DFT results

crystal  symmetry  system  theory  remark  result
AgI5Rb4  Immm, #71  -  DFT-PBEsol  doubtful  hole effective mass m_h* harmonically averaged over directions 1.289 m_e
Hf2InO7Y  Imma, #74  -  DFT-r2SCAN  doubtful: two programs disagree under PBEsol  hole effective mass m_h* harmonically averaged over directions 1.238 m_e
ordered Sn0.5Si2.5N4  Pm, #6  -  GFN1-xTB (tight binding)  -  hole effective mass m_h* harmonically averaged over directions 2.172 m_e; G_VRH 73.47 GPa; Young's modulus (Voigt–Reuss–Hill average) 188.9 GPa; isotropic Poisson ratio (VRH) 0.286; calculated Vickers hardness (empirical relation) 11.09 GPa
C38H40Cl6N6O2S2  P-1  at 2 GPa  r2SCAN+D3(BJ)  doubtful: the cell isn't fully relaxed  hole effective mass m_h* harmonically averaged over directions 0.804 m_e
CdKNaS4Sn  I-4, #82  under +2.25% shear between [100] and [001]  DFT-r2SCAN  -  hole effective mass m_h* harmonically averaged over directions 0.961 m_e; total energy per atom referenced to zero strain 0.574 meV per atom; stress in shear 0.306 GPa
CuLu3O6  P-1, #2  +3% [010] uniaxial strain, lateral dimensions fixed  DFT-r2SCAN  doubtful  hole effective mass m_h* harmonically averaged over directions 1.363 m_e
BCl5GeH3NSi  P21/m, #11  at a pressure of 1 GPa  r2SCAN+D3(BJ)  -  hole effective mass m_h* harmonically averaged over directions 2.264 m_e
Ba2CrNbO6  Fm-3m, #225  uniaxial [111] strain of +1.6%  TASK  not the ground state; doubtful  hole effective mass m_h* harmonically averaged over directions 2.937 m_e
sulphur  P3221, #154  at a pressure of 1.5 GPa  OFR2  -  hole effective mass m_h* harmonically averaged over directions 1.518 m_e
Mg6S3Se2Te  R3m, #160  -  DFT-r2SCAN  -  hole effective mass m_h* harmonically averaged over directions 0.496 m_e
In2SeS  P-6m2  -  rev-vdW-DF2  -  hole effective mass m_h* harmonically averaged over directions 0.153 m_e
InAl5P2As4  P3m1  -1.5% biaxial strain in the (0001) plane  DFT-r2SCAN  -  hole effective mass m_h* harmonically averaged over directions 0.310 m_e; median photon energy of the optical transitions 4.923 eV; total energy per atom referenced to zero strain 5.680 meV per atom; mean in-plane stress (negative in compression) -2.695 GPa
C3H9ClSi  P21/m, #11  +3% (100) biaxial strain, out-of-plane dimension fixed  HSE06+D3  doubtful  hole effective mass m_h* harmonically averaged over directions 2.547 m_e
Al4CO4  Cmc21  +2% biaxial strain in the (001) plane, other dimensions held  LAK  doubtful  hole effective mass m_h* harmonically averaged over directions 6.340 m_e
H8N2S2Sn4  C2/c, #15  biaxially strained by -1% in the (001) plane  rVV10  -  hole effective mass m_h* harmonically averaged over directions 1.968 m_e; total energy per atom referenced to zero strain 0.310 meV per atom; mean in-plane stress (negative in compression) -0.321 GPa
PbS2Zn  P3m1, #156  at a pressure of 2 GPa  DFT (LDA)  -  hole effective mass m_h* harmonically averaged over directions 0.526 m_e
B3In4P7  Imm2, #44  -  DFT-r2SCAN  -  hole effective mass m_h* harmonically averaged over directions 0.208 m_e
N4PScZn2  I-4, #82  -  v2-sregTM  -  hole effective mass m_h* harmonically averaged over directions 1.425 m_e
AgGaP2Se6  P-31c, #163  +1% (0001) biaxial strain, out-of-plane dimension fixed  rev-vdW-DF2  doubtful  hole effective mass m_h* harmonically averaged over directions 1.016 m_e
C14H10As4  P-1  -  r2SCAN+D4  -  hole effective mass m_h* harmonically averaged over directions 0.760 m_e
C8H6N2O2Se4  P-1, #2  biaxially strained by +1.6% in the (100) plane  rVV10  -  hole effective mass m_h* harmonically averaged over directions 0.457 m_e; total energy per atom referenced to zero strain 0.171 meV per atom; mean in-plane stress (negative in compression) 0.115 GPa
Br3Zn  C2, #5  -  DFT-PBEsol  -  hole effective mass m_h* harmonically averaged over directions 1.812 m_e; G_VRH 4.24 GPa; Young's modulus (Voigt–Reuss–Hill average) 10.20 GPa; isotropic Poisson ratio (VRH) 0.202; longitudinal sound speed in the polycrystalline material 1.702 km/s
Be4HgTe5  I-4m2, #119  -  MGGAC  -  hole effective mass m_h* harmonically averaged over directions 0.416 m_e; median photon energy of the optical transitions 5.912 eV
Ge2InO7Sc  C2, #5  -  MS1  -  hole effective mass m_h* harmonically averaged over directions 1.594 m_e
B3RbS5  P1, #1  constrained to the KB3S5 lattice  DFT-HSE06  doubtful  hole effective mass m_h* harmonically averaged over directions 2.749 m_e
cubic CaSiO3 perovskite  Pm-3m  -2.25% biaxial strain in the (001) plane, other dimensions held  WC  -  hole effective mass m_h* harmonically averaged over directions 0.850 m_e; total energy per atom referenced to zero strain 16.32 meV per atom; mean in-plane stress (negative in compression) -13.41 GPa
C2H8N4O3  P21/c  at 2 GPa  rVV10  doubtful  hole effective mass m_h* harmonically averaged over directions 3.230 m_e
Cs3NbO4  Imm2  -1.5% biaxial strain in the (001) plane  DFT-HSE06  doubtful  hole effective mass m_h* harmonically averaged over directions 4.576 m_e
Ag2GaSbSe4  Aem2, #39  -  DFT-r2SCAN  -  hole effective mass m_h* harmonically averaged over directions 0.772 m_e; E − E(I-4 ordering) 25.19 meV per atom
Br2Cl2CsLu  R3m, #160  -  DFT-r2SCAN  -  hole effective mass m_h* harmonically averaged over directions 1.880 m_e
hafnium dioxide  P42/nmc, #137  -  DFT-r2SCAN  doubtful  hole effective mass m_h* harmonically averaged over directions 1.240 m_e
Al4As3GaP2  I-4m2, #119  -  SG4  -  hole effective mass m_h* harmonically averaged over directions 0.249 m_e; G_VRH 41.60 GPa; Young's modulus (Voigt–Reuss–Hill average) 106.0 GPa; elastic stiffness constant C11 142.6 GPa; elastic stiffness constant C12 33.15 GPa